First-principles data

crystal; system; theory; remark; Hf 4f7/2 BE shift from the substrate signal [eV]; Hf 4f7/2 XPS shift due to initial-state effects, measured from the substrate's own peak [eV]; final-state relaxation term in BE(Hf 4f7/2) − BE(substrate Hf 4f7/2) [eV]
bare m-HfO₂(001) surface; "surface Hf atom (bonded to 5 O, and to Cl of the adsorbate; 0.9 Å below the adsorbate-free surface's top heavy atom; one of 2 alike) beside intact adsorbed AlCl3, at a coverage of 0.95/nm²"; r2SCAN ΔSCF on r2SCAN+rVV10 geometries; "its lab check passed, but had no case like this; the surface is metastable, as it has a lower form; at best metastable, as a reacted form is lower; less sure for a transition metal in a compound"; 0.16; 0.05; 0.11